First-principles data

* monoclinic HfO2 [P21/c], N on O's site next to N on O's site, charge +3, spin 1/2, on the O site with 3 Hf at a mean 2.08 Å and the O site with 3 Hf at a mean 2.08 Å, about C1 symmetry, nucleus: Hf with 6 O at 2.03 to 2.23 Å and 1 N at 2.46 Å, 2.46 Å from the atom with the most spin: r²SCAN on HSE06 geometries site spin magnetisation (Voronoi-cell integration) 0.021 electrons
* (2×2)-O_hcp/Ru(0001) at θ_O = 0.25, surface Ru atom (bonded to 9 Ru, and to C of the adsorbate; 1.1 Å below the adsorbate-free surface's top heavy atom) beside the adsorbed product of the step Ru(dmbd)(CO)3 → Ru(dmbd)(CO)2* + CO* (dmbd = 2,3-dimethylbutadiene), coverage 0.99 per nm²: r²SCAN on r²SCAN+rVV10 geometries (remark: the product may have lower forms) ground-state partial charge on Ru from Bader analysis 0.11 e, QTAIM charge of Ru in the presence of the core hole, including the hole's charge -0.20 e
* a 6-atom Sb cluster on Mo(110), lowest flat-lying form: r²SCAN+rVV10 shortest Sb-Sb bond length in the cluster 3.13 Å, distance to the nearest surface Mo atom 2.68 Å, Bader charge transfer from the cluster to the support (positive when the cluster loses electrons) -1.65 e, m_s of the cluster (Hirshfeld, net) 0.0 Bohr magnetons, adhesion energy relative to the free cluster frozen in its supported geometry (positive = bound) 22.59 eV
* Sr2Pt2Cd [Immm, orthorhombic], r2SCAN structure, axes a < b < c: HSE06 + Boltzmann transport with a constant relaxation time (remark: the same calculation in r2SCAN missed its lab check on Hall coefficients for a constant mean free path; a component's sign depends on the scattering that is assumed) normal Hall coefficient at 295 K (low field along a, negative for n-type conduction) -0.152 ×10⁻¹⁰ m³/C, ordinary low-field Hall coefficient R_H for B ∥ b at 295 K (negative for electrons) -1.35 ×10⁻¹⁰ m³/C, low-field ordinary R_H (295 K, H ∥ c) 0.271 ×10⁻¹⁰ m³/C, ordinary Hall coefficient R_0 in the weak-field limit at 295 K, averaged over directions (negative for electron-like carriers) -0.411 ×10⁻¹⁰ m³/C
* Ti substituting for Si at the (113) twin boundary in C54 TiSi2, 1.4 solute atoms per nm², with a the shortest axis and c the longest: PBEsol + Landauer transport (remark: the same calculation in r2SCAN missed its lab check on pure metals' clean boundaries; may not be converged) excess specific resistance relative to the clean boundary 0.090 fΩ m², area-specific resistance 1.75 fΩ m², mean electron reflectance 51.2 %, Landauer conductance per unit area 0.2931 ×10¹⁵ S/m²
* non-crystalline In–Ga–Zn oxide with [In]:[Ga]:[Zn] = 4:2:3, Zn atom (bonded to 4 O; 2.45 Å from the defect) at interstitial H (charge +1; as a hydroxyl; nearest metals Zn at 2.4 Å, In at 2.5 Å, Zn at 2.6 Å, In at 2.7 Å and Ga at 3.0 Å): r²SCAN (remark: such values missed their lab check; a learned potential made the glass) ⁶⁷Zn quadrupolar coupling constant C_Q 44.0 MHz, electric-field-gradient (EFG) asymmetry η 0.41
* gas-phase reaction AsEt3 + NH3 → AsEt2(NH2) + C2H6: CCSD(T)//PBE0-D3(BJ) (remark: not checked against measurements) heat of reaction at 298 K (ΔH, negative if exothermic) -1.9 kJ mol⁻¹
* gaseous n-C4H10, name: butane: binary-encounter-Bethe (BEB) theory on Hartree-Fock orbitals with an ωB97M-V threshold (remark: not checked against measurements) electron impact energy at maximum σ_ion 74 eV
* 4H-SiC, K_Si defect, on the 2a site with 4 C neighbours at a mean 1.88 Å: r²SCAN (remark: this charge state isn't settled) minimum K–C interatomic distance in charge state +1 2.34 Å, magnitude of the K displacement from its lattice site for defect charge +1 0.02 Å
* isolated system of one neutral carbon atom and one neutral strontium atom, lowest electronic state found: scalar-relativistic r²SCAN highest occupied molecular orbital (HOMO) energy at r = 0.4 Å -3.63 eV, highest occupied molecular orbital (HOMO) energy at r = 0.45 Å -3.44 eV, highest occupied molecular orbital (HOMO) energy at r = 0.5 Å -3.57 eV, highest occupied molecular orbital (HOMO) energy at r = 0.6 Å -4.49 eV, highest occupied molecular orbital (HOMO) energy at r = 0.7 Å -5.51 eV, highest occupied molecular orbital (HOMO) energy at r = 0.8 Å -5.23 eV
* polar o-HfO2 co-doped on the cation sublattice with Y (6.25%) and Nb (6.25%), stress-free, one quasi-random Hf28Y2Nb2O64 cell, single domain, axis 1 the long one and 3 along the polarization as counted from fluorite: LDA (remark: not checked against measurements) piezoelectric modulus d33 -2.7 pm/V, piezoelectric modulus d31 -1.6 pm/V, piezoelectric modulus d32 -1.8 pm/V, piezoelectric modulus d15 -1.7 pm/V, piezoelectric modulus d24 8.2 pm/V, d33,f with in-plane substrate clamping, along c -3.90 pm/V
* isolated system of one neutral bromine atom and one neutral iridium atom, lowest electronic state found, classical scattering by the repulsive part of the potential, by centre-of-mass energy: scalar-relativistic r²SCAN (remark: not checked against measurements) transport cross-section σ_tr at E = 100 eV 4.81 Å², transport cross-section σ_tr at E = 300 eV 3.19 Å², transport cross-section σ_tr at E = 1000 eV 1.82 Å², transport cross-section σ_tr at E = 3000 eV 1.01 Å²